Simulation summary

Ca₃Sn₂O₇(100) surface (Cmc2₁) (terminated by O over Ca) was studied in r²SCAN, where its specific surface energy equals 0.96 J/m2.